Computed values

Task: estimate the LAK on r2SCAN geometries result for a Ga atom (bonded to 4 O; to 5 O without the defect; 3.08 Å from the defect) at interstitial H (charge +1; as a hydroxyl; nearest metals Zn at 2.4 Å, Ga at 2.4 Å, In at 2.4 Å, Zn at 2.6 Å and In at 2.7 Å) in a-In–Ga–Zn–O with cation ratio In:Ga:Zn = 2:1:3 (remark: such values missed their lab check; a learned potential made the glass; includes a lasting rearrangement of the glass).
Answer: gallium-71 quadrupolar coupling C_Q 15.2 MHz

Task: estimate the HSE06 on r2SCAN geometries result for a Ga atom (bonded to 4 O at 1.82 to 1.91 Å) (the lower in coupling of 2 such) in amorphous Ga-Zn-O with Ga:Zn = 2:1 (sample 8, generated by quenching, no defect introduced) (remark: such values missed their lab check; a learned potential made the glass).
Answer: gallium-71 quadrupolar coupling C_Q 15.9 MHz

Task: estimate the r2SCAN result for a Ga atom (bonded to 4 O; 3.80 Å from the defect) at interstitial H (charge -1; as a hydroxyl; nearest metals Zn at 2.5 Å, Ga at 2.5 Å, Zn at 2.6 Å, Zn at 2.7 Å and Zn at 3.0 Å) in amorphous Ga-Zn oxide (Ga:Zn = 1:2) (remark: such values missed their lab check; a learned potential made the glass; metals trap two of the electrons, and in HSE06 such forms are almost never as stable as charge +1; includes a lasting rearrangement of the glass).
Answer: gallium-71 quadrupolar coupling C_Q 16.1 MHz and electric field gradient asymmetry parameter 0.57

Task: estimate the HSE06 on r2SCAN geometries result for a Ga atom (bonded to 5 O; 2.37 Å from the defect) at interstitial H (charge -1; as a hydroxyl; nearest metals Ga at 2.4 Å, Ga at 2.5 Å, Ga at 2.7 Å, Ga at 3.3 Å and Ga at 3.3 Å) in a-Ga2O3 (remark: such values missed their lab check; a learned potential made the glass; metals trap two of the electrons; includes a lasting rearrangement of the glass).
Answer: gallium-71 quadrupolar coupling C_Q 29.4 MHz